At the transition-state theory on r2SCAN+rVV10 level, the reaction O-H* + Hf(NMe2)4 → O-Hf(NMe2)3* + HNMe2 (Hf(NMe2)4 = tetrakis(dimethylamido)hafnium) at a full inhibitor layer of 1-octanethiol (bound by OctSH + OH* → C8H17S* + H2O; 4.2 per nm²) on a-HfO2 with a surface OH coverage of 6.7 per nm² (1.19 nm² cell, gas at 10 Pa) (remark: not checked against measurements; from a constrained structure, not a true saddle; one patch of a glass that a learned potential made; with estimated vibrations) shows a log10 of the attempt frequency for reaction from the adsorbed state in s⁻¹ at 250 °C of 9.9 and a log10 of the rate constant from the adsorbed state in s⁻¹ at 250 °C of -37.3.